Compound, Symmetry, System, experimental value, Method, Remark, Result
Cu₃Ni₃In₂Sb₂, Pmm2, -1.2% isotropic strain within the (001) plane, -, PET-MAD-S 1.6 (machine-learned potential), -, mean atomic volume 16.0 Å^3/atom
HfNb₃O₈, Immm, -1.6% isotropic strain within the (001) plane, -, PBEsol, -, mean atomic volume 11.6 Å^3/atom
ordered Sc₀.₇₅Ga₀.₂₅N, R3̄m, -2.4% isotropic strain within the (0001) plane, -, PBEsol, -, strain perpendicular to the (0001) plane 1.146 %
mercury sulfide, P3₂21, lattice parameters set to HgSe values, "unstrained HgS (cinnabar (alpha), P3121): band gap 2.1 eV (direct)", HSE06, -, theoretical E_gap 2.93 eV
AgAu₄In, P6̄m2, -, -, MACE-MPA-0 (machine-learned potential), -, mean atomic volume 19.0 Å^3/atom
Pb₂TiSnO₆, Pmm2, -, -, PBEsol, without LO-TO splitting, highest optical phonon frequency at Γ 719 1/cm
BaMgTe₄, P2₁/c, -, -, PBE, -, density ρ 5.092 g/cc; average nearest-neighbor distance 2.965 angstrom; lattice parameter a 8.075 angstrom; b lattice parameter 7.369 angstrom; unit-cell parameter c 7.458 angstrom; conventional unit cell angle β 99.03 degrees
W₂MoGeSi₅, Fmm2, +1.6% isotropic strain within the (001) plane, -, LDA, -, longest Ge–neighbour distance in the first coordination sphere 2.676 angstrom; strain perpendicular to the (001) plane -0.559 %